DFT results

Within PBEsol on HSE06 geometries, the mean line of the regular Hf atoms inside the amorphous HfO2 in a stack of a-La2O3 on a-HfO2 (remark: one small model of the interface; the frozen core made Hf's shifts 21% too large in test molecules) is found to have a standard deviation over atoms of the initial-state Hf 4f shift of 0.27 eV.
Within PBEsol on r2SCAN geometries, the mean line of the regular Hf atoms 3 to 5.5 Å from the metal in the amorphous HfO2 in a stack of amorphous HfO2 between TaN(001) electrodes with 4.8 more O per nm² (remark: one small model of the interface; the stack has a lower, rebuilt form; the frozen core made Hf's shifts 21% too large in test molecules) is found to have a standard deviation over atoms of the initial-state Hf 4f shift of 0.24 eV.
The mean line of the regular Hf atoms 3 to 5.5 Å from the metal in the monoclinic HfO2(001) in a stack of monoclinic HfO2(001) between Ti3AlC(001) electrodes was studied in PBEsol on r2SCAN geometries (remark: one small model of the interface; the frozen core made Hf's shifts 21% too large in test molecules), where its standard deviation over atoms of the initial-state Hf 4f shift equals 0.20 eV.
The mean line of the regular Hf atoms 3 to 5.5 Å from the metal in the amorphous HfO2 in a stack of amorphous HfO2 capacitor with TiN(001) electrodes was studied in PBEsol on r2SCAN geometries (remark: one small model of the interface; the stack has a lower, rebuilt form; the frozen core made Hf's shifts 21% too large in test molecules), where its standard deviation over atoms of the initial-state Hf 4f shift equals 0.35 eV.
Within PBEsol on r2SCAN geometries, the mean line of the regular Hf atoms 3 to 5.5 Å from the metal in the amorphous HfO2 in a stack of a-HfO2/a-SiO2 MIM structure (TiN(001) electrodes, added O dose of 1.7 × 10¹⁴ atoms/cm²) (remark: one small model of the interface; the frozen core made Hf's shifts 21% too large in test molecules) is found to have a standard deviation over atoms of the initial-state Hf 4f shift of 0.24 eV.